Computed values

compound; space group; system; theory; remark; result
Nb2CTi; R-3m; -; LDA; -; "electronic density of states near the Fermi level (within about 0.2 eV) 1.033 states/eV per atom; Fermi-surface average of vF 2.938 10⁵ m/s"
Hg5STe4; R3m, no. 160; -; LDA; doubtful; electronic density of states near the Fermi level (within about 0.2 eV) 0.055 states/eV per atom
TaWS2Te2; P-6m2, no. 187; -; optB86b-vdW; -; electronic density of states near the Fermi level (within about 0.2 eV) 0.616 states/eV per atom
Cs2CuGaCl6; Fm-3m, no. 225; -; AM05; doubtful; electronic density of states near the Fermi level (within about 0.2 eV) 0.102 states/eV per atom
HfTi3N4; Pm-3m; on the lattice of HfCr3N4; PBE; -; electronic density of states near the Fermi level (within about 0.2 eV) 0.413 states/eV per atom
Ta2NbW3; Cmmm, no. 65; under biaxial strain of -2% in the (001) plane; PBE; -; electronic density of states near the Fermi level (within about 0.2 eV) 0.706 states/eV per atom
In2GaAlSe6; R3, no. 146; -0.5% uniaxial strain parallel to [11-20]; PBE; doubtful: the k-mesh, or the interpolation on it, may be too coarse; electronic density of states near the Fermi level (within about 0.2 eV) 0.018 states/eV per atom
TiAlAs; Fdd2, no. 43; under biaxial strain of +1.2% in the (001) plane; PBE; -; "electronic density of states near the Fermi level (within about 0.2 eV) 0.366 states/eV per atom; strain-induced change in total energy 3.820 meV/atom; average in-plane normal stress (+ tensile, − compressive) 3.558 GPa"
TiHf2CN2; P-3m1, no. 164; -; WC; -; electronic density of states near the Fermi level (within about 0.2 eV) 0.334 states/eV per atom
PdPtGe; Pm; +1.6% biaxial strain in the (010) plane; PBE; -; "electronic density of states near the Fermi level (within about 0.2 eV) 0.241 states/eV per atom; strain-induced change in total energy 2.149 meV/atom; average in-plane normal stress (+ tensile, − compressive) 1.462 GPa"
RuSi2; Fm-3m; -; PBE; -; "electronic density of states near the Fermi level (within about 0.2 eV) 0.772 states/eV per atom; Fermi-surface average of vF 5.416 10⁵ m/s"
NiCu; P-6m2, no. 187; -; LAK; doubtful: the k-mesh, or the interpolation on it, may be too coarse; "electronic density of states near the Fermi level (within about 0.2 eV) 0.759 states/eV per atom; Fermi-surface average of vF 3.801 10⁵ m/s"
Na2Hg2CSe; P-6m2, no. 187; -; PW91; doubtful: it relaxed to a cell whose proportions differ from the given one's by over 8%; electronic density of states near the Fermi level (within about 0.2 eV) 0.331 states/eV per atom
VWS2Se2; P3m1, no. 156; -; r2SCAN+rVV10; -; "electronic density of states near the Fermi level (within about 0.2 eV) 0.126 states/eV per atom; spin polarisation of the electronic states near the Fermi level -53.73 %; highest spin magnetic moment among all atomic sites 1.010 Bohr magnetons"
FeIr3; Pm-3m, no. 221; -; optB88-vdW; not the ground state; "electronic density of states near the Fermi level (within about 0.2 eV) 1.244 states/eV per atom; Fermi-surface average of vF 3.216 10⁵ m/s; spin polarisation of the electronic states near the Fermi level 32.06 %; highest spin magnetic moment among all atomic sites 2.735 Bohr magnetons"
TiAl; P-6m2; -1% biaxial strain in the (0001) plane; LAK; -; "electronic density of states near the Fermi level (within about 0.2 eV) 1.100 states/eV per atom; Fermi-surface average of vF 3.286 10⁵ m/s; strain-induced change in total energy 2.321 meV/atom; average in-plane normal stress (+ tensile, − compressive) -2.304 GPa"